{"compound": "portlandite CaH2O2", "observed": "formation enthalpy = -987 kJ/mol (298 K)", "method": "rVV10", "heat of formation [eV per atom]": -2.01}
{"compound": "Ta3B4", "space_group": "Immm", "system": "+2.4% isotropic strain within the (001) plane", "method": "DFT (LDA)", "near-Fermi-level density of states (DOS, window half-width ≈ 0.2 eV) [states/eV per atom]": 0.287}
{"compound": "Ge4SeTe3", "space_group": "Cm", "method": "DFT-HSE06", "minimum distance from Te to its nearest neighbors [Å]": 2.781, "maximum distance from Te to its first-shell neighbors [Å]": 3.317}
{"compound": "WPt2Co", "space_group": "Cmcm", "method": "DFT-PBEsol", "cell volume per atom [Å³/atom]": 13.9}
{"compound": "La2BiAs", "space_group": "P4/mmm", "system": "at 1 GPa", "method": "DFT-r2SCAN", "near-Fermi-level density of states (DOS, window half-width ≈ 0.2 eV) [states/eV per atom]": 0.059}
{"compound": "aluminum tantalate", "space_group": "Cmcm", "method": "BLYP", "calculated lowest direct bandgap [eV]": 4.240}
{"compound": "Ni5FeCo4", "space_group": "P4/mmm", "system": "at the lattice parameters of Mn5FeCo4", "method": "rev-vdW-DF2+SOC", "magnetic moment [Bohr magnetons per atom]": 1.25}
{"compound": "MgZnGa", "space_group": "I4mm", "method": "WC", "remark": "doubtful", "average electron speed at the Fermi level [10⁵ m/s]": 11.73}
{"compound": "KCo2S2", "space_group": "I4/mmm", "method": "DFT-HSE06", "heat of formation [eV per atom]": -0.92}
{"compound": "Ru3Cu4", "space_group": "R3m", "method": "PET-OMat-S (machine-learned potential)", "elastic tensor component C44 [GPa]": 67.82, "νH": 0.310, "polycrystalline P-wave velocity [km/s]": 5.401, "vt (polycrystal) [km/s]": 2.832, "Debye temperature (elastic) [K]": 401.5}
{"compound": "hexagonal terbium(III) oxide", "method": "OFR2", "magnetic moment [Bohr magnetons per atom]": 2.40}
{"compound": "BeZnSi2P4", "space_group": "C2", "method": "vdW-DF3-opt1", "calculated bandgap energy [eV]": 1.28}
{"compound": "CN6O", "space_group": "Pnma", "system": "+2.25% isotropic strain within the (001) plane", "method": "rev-vdW-DF2", "remark": "doubtful", "electron effective mass m* [m₀]": 3.36}
{"compound": "barium aluminum niobate", "space_group": "Fm-3m", "method": "DFT-PBEsol", "νH": 0.249, "polycrystalline P-wave velocity [km/s]": 6.927, "vt (polycrystal) [km/s]": 4.003, "Debye temperature (elastic) [K]": 570.3}
{"compound": "Mg6GeO8", "space_group": "Fm-3m", "method": "rigid-ion Morse (force field)", "bulk modulus B [GPa]": 147}
{"compound": "VNbWRu3", "space_group": "P4mm", "system": "-1.6% isotropic strain within the (001) plane", "method": "DFT-PBEsol", "cell volume per atom [Å³/atom]": 14.3}
{"compound": "Pd5PtC2", "space_group": "C2", "method": "DFT-r2SCAN", "near-Fermi-level density of states (DOS, window half-width ≈ 0.2 eV) [states/eV per atom]": 0.416}
{"compound": "CsRb3P2Cl10", "space_group": "Pmm2", "method": "DFT-r2SCAN", "Debye temperature (elastic) [K]": 171.5}
{"compound": "KMgBiCl6", "space_group": "P312", "system": "at 3 GPa", "method": "DD-RSH-CAM", "calculated bandgap energy [eV]": 6.19}
{"compound": "Ca2ZrSnS6", "space_group": "P21/c", "system": "-0.8% isotropic strain within the (001) plane", "method": "DFT-r2SCAN", "electron effective mass m* [m₀]": 0.54}
{"compound": "MnFe14Al", "space_group": "Cmmm", "system": "uniaxial strain ∥ [001]: +0.5%", "method": "DFT-PBEsol", "calculated bandgap energy [eV]": 0.00}
{"compound": "BaSrMg2In6", "space_group": "C222", "system": "-1.5% isotropic strain within the (001) plane", "method": "r²SCAN+SOC", "near-Fermi-level density of states (DOS, window half-width ≈ 0.2 eV) [states/eV per atom]": 0.284}
{"compound": "Ni3In", "space_group": "Pm-3m", "system": "+3.6% shear strain between [110] and [001]", "method": "DFT-PBEsol", "magnetic moment [Bohr magnetons per atom]": 0.17}
{"compound": "MnFeCoNi", "space_group": "I-4m2", "system": "at 6 GPa", "method": "DFT-PBEsol", "relative volume change [%]": -2.347}
{"compound": "C4F6", "space_group": "R-3m", "system": "at 6 GPa", "method": "r²SCANh", "calculated lowest direct bandgap [eV]": 7.178}
{"compound": "2H-vanadium ditelluride", "system": "at the lattice parameters of TaTe2", "method": "HSE06+D3(BJ)", "calculated bandgap energy [eV]": 0.00}
{"compound": "MnFe5Al4", "space_group": "P4/mmm", "method": "PBEsol+DMFT", "maximum PM-phase persistent d-shell moment [Bohr magnetons]": 1.858, "largest unscreened (instantaneous) d-shell local moment [Bohr magnetons]": 2.570}
{"compound": "PbHg5S4Se2", "space_group": "P3m1", "method": "BEEF-vdW", "cell volume per atom [Å³/atom]": 30.6}
{"compound": "yttrium oxytungstate", "space_group": "C2/m", "observed": "Y2WO6 (P2/c): formation enthalpy = -2929 kJ/mol, or -3.373 eV/atom", "method": "DFT-r2SCAN", "heat of formation [eV per atom]": -3.27}
{"compound": "Ruddlesden-Popper barium orthostannate", "method": "TASK", "remark": "doubtful", "hole effective mass (harmonic mean over directions) [m₀]": 1.891}
{"compound": "ScPt2Hg", "space_group": "P4/mmm", "method": "WC", "cell volume per atom [Å³/atom]": 17.1}
{"compound": "ReNiSn", "space_group": "P-43m", "method": "SCAN", "near-Fermi-level density of states (DOS, window half-width ≈ 0.4 eV) [states/eV per atom]": 0.875, "electron spin polarization in an energy window around EF [%]": 14.51, "maximum spin magnetic moment on a single atom [Bohr magnetons]": 0.722}